Simulation summary

Formula & Case & Method & Remark & Result \\
\hline
hydroxylated ($\bar{1}$11) face of monoclinic-phase HfO$_2$ bearing 2.3 terminal and 2.3 bridging OH groups per square nanometer & C atom (in C12H15HfO; bonded to 3 C and Hf; one of 2 alike) of the adsorbed product of the step O-Hf(MeCp)2(OMe)* + H2O → O-Hf(MeCp)2(OH)* + MeOH (earlier: Hf(MeCp)2Me(OMe) binds at O-H and loses Me as CH4), coverage 0.76 per nm² & r2SCAN ΔSCF on r2SCAN+rVV10 geometries & not checked against measurements; the product may have lower forms & core-level C 1s binding-energy shift (relative to C bonded to 3 C and Hf in gaseous Hf(MeCp)2Me(OMe)) -0.12 eV \\
monoclinic zirconia & carbon atom occupying an oxygen lattice site next to a nitrogen atom occupying an oxygen lattice site, charge +3, on the O site with 3 Zr at 2.05 to 2.16 Å, atom: C with 1 N at 1.18 Å and 2 Zr at 2.45 to 2.49 Å, part of the defect & PBEsol ΔSCF on r2SCAN geometries & such values missed their lab check; less sure, as charge may have moved towards the hole & core-level C 1s binding-energy shift (relative to interstitial C at charge +4) -4.72 eV \\
pristine ruthenium (0001) substrate & C atom (in C2H6N; bonded to 3 H and N; one of 2 alike) of reacted Ta(NMe2)5 (split into C8H24N4Ta (on Ru) and C2H6N (on Ru)), coverage 0.99 per nm² & RPBE ΔSCF on r2SCAN+rVV10 geometries & not checked against measurements; other products may be lower & core-level C 1s binding-energy shift (relative to C bonded to 3 H and N in gaseous Ta(NMe2)5, after adding the adsorbate-free surface's work function) -0.41 eV \\
Si(100)(2×1) with 0.5 ML OH and 0.5 ML H paired on each dimer, with OH confined to one side of the row & C atom (in a molecule with no bond to the surface; bonded to 3 H and C; one of 2 alike) of intact adsorbed acetone, coverage 0.85 per nm² & r2SCAN ΔSCF on r2SCAN+rVV10 geometries & not checked against measurements; the surface is metastable, as it has a lower form; at best metastable, as a reacted form is lower & core-level C 1s binding-energy shift (relative to C bonded to 3 H and C in gaseous acetone) -0.29 eV; initial-state part of the C 1s shift (relative to C bonded to 3 H and C in gaseous acetone) 0.95 eV; final-state (screening) part of the C 1s shift (relative to C bonded to 3 H and C in gaseous acetone) -1.24 eV \\
(001)-oriented anatase TiO$_2$ after surface hydroxylation (4.7 × 10¹⁴ terminal OH groups/cm²) & C atom (in C2H8N, which has no bond to the surface; bonded to 3 H and N; one of 2 alike) of reacted HNMe2 (turned into C2H8N (with H from the slab, with no bond to the surface)), coverage 0.78 per nm² & HSE06 ΔSCF on r2SCAN+rVV10 geometries & not checked against measurements; the real surface's full reconstruction is left out; other products may be lower & core-level C 1s binding-energy shift (relative to C bonded to 3 H and N in gaseous HNMe2) 1.12 eV \\
bare 4H-SiC(11$\bar{2}$0) & C atom (in C2H5O; bonded to 2 H, O and C) of reacted EtOH (split into C2H5O (on Si) and H (on C)), coverage 0.93 per nm² & r2SCAN ΔSCF on r2SCAN+rVV10 geometries & not checked against measurements; other products may be lower & core-level C 1s binding-energy shift (relative to C bonded to 2 H, O and C in gaseous EtOH) -1.23 eV; initial-state part of the C 1s shift (relative to C bonded to 2 H, O and C in gaseous EtOH) 0.58 eV; final-state (screening) part of the C 1s shift (relative to C bonded to 2 H, O and C in gaseous EtOH) -1.81 eV \\
hydroxylated hexagonal La$_2$O$_3$(0001) with a surface OH concentration of 10.0 × 10¹⁴ cm⁻² & C atom (in C9H24HfN3; bonded to 2 H, N and C; one of 3 alike) of the adsorbed product of the step O-H* + Hf(NEtMe)4 → O-Hf(NEtMe)3* + HNEtMe, coverage 0.83 per nm² & r2SCAN ΔSCF on r2SCAN+rVV10 geometries & not checked against measurements; one of several forms of this termination; the surface is metastable, as it has a lower form; the product may have lower forms; a little less sure, as it converged slowly & core-level C 1s binding-energy shift (relative to C bonded to 2 H, N and C in gaseous Hf(NEtMe)4) -1.41 eV; final-state (screening) part of the C 1s shift (relative to C bonded to 2 H, N and C in gaseous Hf(NEtMe)4) -0.95 eV \\
bare β-Ga2O3(010) & C atom (in C4H10Al; bonded to 3 H and C; 2.5 Å above the adsorbate-free surface's top heavy atom) of reacted AlEt3 (split into C4H10Al (on Ga and O) and C2H5 (on Ga)), coverage 0.73 per nm² & HSE06 ΔSCF on r2SCAN+rVV10 geometries & not checked against measurements; the surface is metastable, as it has a lower form; other products may be lower & core-level C 1s binding-energy shift (relative to C bonded to 3 H and C in gaseous AlEt3) -0.28 eV \\